Simulation summary

r2SCAN on r2SCAN+rVV10 geometries predicts that an O atom (bonded to C) of intact adsorbed CO on hydroxylated m-HfO₂(1̄11) slab with 2.3 singly coordinated and 2.3 bridge-bonded OH groups per nm² of surface (coverage 0.76 per nm²) has a Bader charge of O (ground state) of -1.12 e.